Simulation summary

With HSE06, we obtain for Be on Ga's site in ZnInGaO4 [R3m] (ordered model, charge -1) (remark: its small supercell probably lowers the symmetry) a distance from Be to O (the nearest O) of 1.61 Å, a stretching force constant between Be and O (the nearest O) of 6.8 eV/Å², a distance from Be to O (the 2nd nearest O) of 1.75 Å, a stretching force constant between Be and O (the 2nd nearest O) of 0.1 eV/Å², a distance from Be to O (the 3rd to 4th nearest O) of 1.76 Å and a stretching force constant between Be and O (the 3rd to 4th nearest O) of -0.2 eV/Å².
With harmonic transition-state theory on rev-vdW-DF2, we obtain for the elementary step SiC* → C* + Si* on IrAl(110) (Al/Ir-terminated) (remark: this method missed its lab check on barriers) a log10 of the forward rate constant in s⁻¹ (200 °C) of 7.6, a log10 of the forward rate constant in s⁻¹ (300 °C) of 8.6, a log10 of the forward rate constant in s⁻¹ (400 °C) of 9.2 and a log10 of the backward rate constant in s⁻¹ (300 °C, per site at unit coverages) of 6.3.
With LDA on r2SCAN+rVV10 geometries, we obtain for a free-standing (010) slab of polar orthorhombic (Pca21) ZrO2 with 6 cation layers (polar axis ∥ c, double-sided NH3 adsorption at 2 per 27 Å² per face) (remark: not checked against measurements) a surface energy (mean of both faces, relative to the crystal and free NH3 at 0 K) of 0.28 J/m2, an energy relative to the bulk monoclinic (P21/c) phase and free NH3 at 0 K of 119.7 meV per cation, an energy of the crystal that it was cut from relative to the bulk monoclinic (P21/c) phase of 40.1 meV per cation and an energy change from the bare film (per NH3 taken up, negative if favorable) of -1.376 eV.
Calculations on a surface Mg atom (bonded to 5 O, and to C of the adsorbate; 0.1 Å above the adsorbate-free surface's top heavy atom) beside intact adsorbed CF2 on bare MgO (100) substrate (coverage = 0.71/nm2) with r2SCAN+rVV10 (remark: at best metastable, as a reacted form is lower) yield a shortest bond length Mg-O of 1.97 Å, a longest bond length Mg-O of 2.42 Å and a bond length Mg-C (to the adsorbate) of 2.14 Å.
Calculations on a 6-atom Ag cluster on bare α-Al2O3(0001) (lowest form found, unreacted with the surface) with GGA-PBEsol (remark: the same calculation in r2SCAN+rVV10 missed its lab check; the flat form isn't level) yield a binding energy per atom against isolated adatoms (positive if bound) of 1.47 eV, an energy to detach one atom as an isolated adatom of 2.30 eV, an energy per atom relative to the bulk metal of 0.94 eV, a binding energy per atom against free atoms (positive if bound) of 2.15 eV, an energy to split into adsorbed clusters of 4 and 2 atoms of 1.41 eV and an energy to split into adsorbed clusters of 3 and 3 atoms of 2.60 eV.
Calculations on BaSnO3 in its perovskite form ((111) film, -2% epitaxial strain, R-3m structure) with r2SCAN+rVV10 (remark: not checked against measurements) yield a mean bond length of Ba of 2.886 Å, a shortest bond of Ba of 2.856 Å, an effective coordination number of Ba of 12.0, a largest displacement of Ba from its ideal site of 0.00 Å, a mean bond length of Sn of 2.042 Å and a shortest bond of Sn of 2.042 Å.
With rev-vdW-DF2//r2SCAN+rVV10, we obtain for the etch step *Zn + *SH + HBr(g) → *Zn-Br + H2S(g) (HBr turning SH into H2S) on zinc-blende ZnS(110), with one H2S for each top Zn, a third of them split into SH and H (surface area of 1.22 nm² per cell) (remark: not checked against measurements; the product is barely a minimum; the reference surface relaxed to a lower form) a reaction energy (from the separated reactants to the adsorbed products, before desorption) of -0.09 eV.
Calculations on a bilayer of α-In2Se3-type In2S3 (fourfold side up) on α-In2Se3-type In2S3 (fourfold side down) in AbBcA CaBbC stacking (sites labeled bottom to top, uppercase for anions and lowercase for cations) with rev-vdW-DF2 (remark: not checked against measurements) yield a theoretical band gap of 0.92 eV.